* non-crystalline In-Ga oxide of metal composition In:Ga = 1:1, Ga atom (bonded to 4 O; 3.78 Å from the defect) at interstitial H (charge -1; as H on metal; nearest metals In at 1.7 Å, Ga at 2.7 Å, In at 2.8 Å, Ga at 2.8 Å and Ga at 3.4 Å): HSE06 on r²SCAN geometries (remark: such values missed their lab check; a learned potential made the glass; usually not the lowest form at this charge) NQCC C_Q for Ga-71 18.2 MHz
* the gas-phase protolysis MoO2I2 + HN(CH3)2 → MoO2(N(CH3)2)I + HI: transition-state theory with Eckart tunneling on r²SCAN-D4//ωB97X-D3(BJ) (remark: the same calculation in ωB97M-V missed its lab check on rates) log10 of the high-pressure-limit rate constant (cm³ molecule⁻¹ s⁻¹) at 100 °C -16.6, log10 of the high-pressure-limit rate constant (cm³ molecule⁻¹ s⁻¹) at 200 °C -16.2, log10 of the high-pressure-limit rate constant (cm³ molecule⁻¹ s⁻¹) at 300 °C -15.8, log10 of the high-pressure-limit rate constant (cm³ molecule⁻¹ s⁻¹) at 400 °C -15.6
* monoclinic hafnium oxide, Ca substitutional on Hf paired with a W substitutional on Hf, charge -1, spin 1/2, about C1 symmetry, nucleus: O with 1 W at 1.91 Å, 1 Hf at 2.03 Å and 1 Ca at 2.22 Å, 1.91 Å from the atom with the most spin: HSE06 isotropic ¹⁷O HFCC 1.91 MHz, uniaxial hyperfine constant b of the oxygen-17 nucleus (A∥ = a + 2b) -4.53 MHz, Voronoi spin population of the atom 0.025 electrons, PAW-sphere p spin population of the atom 0.005 electrons
* bare (110)-oriented RuAl surface, ordered monolayer of the alkyne C14H26 (R-C≡CH → RCC* + ½ H2, R = dodecyl), Γ = 3.19 molecules nm⁻², 2/cell: r²SCAN+rVV10 on rev-vdW-DF2 geometries (remark: not checked against measurements; r2SCAN+rVV10's magnetism here may be an artefact) monolayer formation energy per molecule from the uncoated substrate and the vapor (negative values favorable) -3.30 eV, work function of the surface without the monolayer 4.82 eV